Formula & System & Functional & Remark & Result \\
\hline
Si dangling bond (backed by two N and one O) with the Si replaced by As, near the Si$_4$O$_5$N$_2$/Si(001) interface & depth in a-Si$_4$O$_5$N$_2$ = 4.1 Å, relative to interface 1 & HSE06 & one site in one model & net spin moment (charge state -1) 1 μB; length of the As atom's shortest bond, to N (charge state -1) 1.827 Å; intrinsic atomic orbital (IAO) charge of the As atom (charge state -1) 0.73 e; largest Hirshfeld spin of one atom, on As (charge state -1) 0.70 μB \\
substitutional C at the O site with added H near the interface between amorphous Al$_2$O$_3$ and bixbyite In$_2$O$_3$(001) & depth in a-Al$_2$O$_3$ = 0.4 Å, relative to interface 1 & HSE06 & one site in one model & net spin moment (charge state +3) 0.00 μB \\
one H atom on suspended 1H-WSe$_2$ monolayer with a closest-spaced top–bottom pair of Se vacancies & at the top of the permeation barrier & RPBE-D3(0) on r2SCAN+rVV10 geometries & - & net spin moment 1 μB \\
HfO$_2$/SiO$_2$/Si(110) & Si dangling bond (backed by three Si, a centre of the Pb family) with added F near the interface, 0.6 Å deep in Si, interface 4, bottom Si(110)/SiO$_2$ interface & HSE06 & one site in one model & net spin moment (charge state 0) 0.00 μB; length of the F atom's shortest bond, to Si (charge state 0) 1.615 Å; intrinsic atomic orbital (IAO) charge of the F atom (charge state 0) -0.55 e \\
V_O–H complex near the o-Hf$_{0.5}$Zr$_{0.5}$O$_2$(100)/a-SiO$_2$ interface & at a depth of 1.8 Å in orthorhombic Hf$_{0.5}$Zr$_{0.5}$O$_2$, measured from interface 1 & HSE06 & one site in one model & net spin moment (charge state +1) 0.00 μB; length of the H atom's shortest bond, to Hf (charge state +1) 2.073 Å; intrinsic atomic orbital (IAO) charge of the H atom (charge state +1) -0.36 e \\
interstitial O near the interface of amorphous Al2O3 on amorphous In3GaZn2O8 & 7.3 Å into the amorphous In3GaZn2O8 from interface 2, bonded to 1 In + 1 O + 1 Zn at charge +2, bonded to 2 In + 2 Zn at charge -2 & HSE06 & one site in one model & net spin moment (charge state +2) 0.00 μB; length of the O atom's shortest bond, to O (charge state +2) 1.430 Å; intrinsic atomic orbital (IAO) charge of the O atom (charge state +2) -0.53 e \\
V_O defect in the vicinity of the interface between a-Al$_2$O$_3$ and the (001) surface of SnO & z = 3.8 Å into a-Al$_2$O$_3$ (z = 0 at interface 2), bonding neighbors: 3 Al & HSE06+D3(BJ) & one site in one model & net spin moment (charge state 0) 0.00 μB; shortest distance across the vacancy, Al-Al (charge state 0) 2.75 Å \\
V_Ga near the HfO$_2$/GaN(0001) interface & 3.5 Å into the GaN from interface 1 (Ga-face (0001) GaN against HfO$_2$), site bonded to 4 N & HSE06 & one site in one model; a broken-symmetry spin state & net spin moment (charge state 0) 1 μB; shortest distance across the vacancy, N-N (charge state 0) 3.59 Å; largest Hirshfeld spin of one atom, on N (charge state 0) 0.77 μB \\
a Ge dangling bond (backed by two Ge and one O) with B in place of the Ge near the interface of HfO2 on Ge(001) & 0.3 Å into the Ge from interface 2, the lower (001) face of Ge against HfO2 & HSE06 & one site in one model & net spin moment (charge state -1) 1 μB; length of the B atom's shortest bond, to Ge (charge state -1) 2.039 Å; intrinsic atomic orbital (IAO) charge of the B atom (charge state -1) -0.17 e; largest Hirshfeld spin of one atom, on B (charge state -1) 0.62 μB \\
C dangling bond (backed by three Si) with added OH near the interface of Al2O3 on 4H-SiC(0001) & interface 2 (Al$_2$O$_3$ on the carbon face, (000$\bar{1}$), of 4H-SiC), 1.1 Å into the 4H-SiC & HSE06 & one site in one model; the passivant also bonds to other atoms; the passivant doesn't stay bonded at the defect; the defect moves or rebonds away from this site; its depth differs with its charge & net spin moment (charge state +1) 1 μB; largest Hirshfeld spin of one atom, on C (charge state +1) 0.15 μB \\
normal As-As bond close to the interface between Al$_2$O$_3$ and the As-terminated GaAs(001) surface & 1.5 Å into the GaAs from interface 2, the lower As-terminated (001) face of GaAs against Al2O3, at a site bonded to 1 Al + 1 As + 2 Ga & HSE06 & one site in one model; a charge may be bound only by the small cell & net spin moment (charge state -1) 1 μB; shortest distance across the site, As-As (charge state -1) 2.45 Å; largest Hirshfeld spin of one atom, on As (charge state -1) 0.29 μB \\
near-interfacial N atom occupying one Si site in a stack of SiO$_2$ on the polar planes of 4H-SiC & SiO$_2$ on carbon-face (000$\bar{1}$) 4H-SiC, site in the SiC 0.6 Å away from interface 2, with 4 nearest-neighbour C & HSE06 & one site in one model & net spin moment (charge state 0) 1 μB; length of the N atom's shortest bond, to Si (charge state 0) 1.736 Å; intrinsic atomic orbital (IAO) charge of the N atom (charge state 0) -1.08 e; largest Hirshfeld spin of one atom, on C (charge state 0) 0.47 μB \\
O vacancy with 2 neighboring O replaced by 2 N, near the a-La$_2$O$_3$/a-SiO$_2$ interface & depth in a-La$_2$O$_3$ = 0.5 Å, relative to interface 1 & HSE06 & one site in one model & net spin moment (charge state +2) 0.00 μB \\
an O vacancy near the interface of amorphous La2O3 on amorphous HfO2 & 4.1 Å into the amorphous HfO2 from interface 2, at a site bonded to 3 Hf & HSE06 & one site in one model & net spin moment (charge state -1) 1 μB; shortest distance across the vacancy, Hf-Hf (charge state -1) 3.25 Å; largest Hirshfeld spin of one atom, on Hf (charge state -1) 0.22 μB \\
O_i near the a-Al$_2$O$_3$/a-SiO$_2$ interface & in a-SiO$_2$, 5.6 Å from interface 1, nearest neighbours 1 O + 1 Si (q = +1) and 2 Si (q = -2) & HSE06 & one site in one model & net spin moment (charge state -2) 0.00 μB; length of the O atom's shortest bond, to Si (charge state -2) 1.617 Å; intrinsic atomic orbital (IAO) charge of the O atom (charge state -2) -0.93 e \\
one C atom on free-standing monolayer h-BN with a vacancy cluster of one B and its three nearest neighbours & at its landing site & HSE06-D3(BJ) on r2SCAN+rVV10 geometries & bonds of the sheet break open & net spin moment 2 μB; calculated gap between the filled and empty levels at Γ (in a periodic sheet of 68 atoms) 2.86 eV \\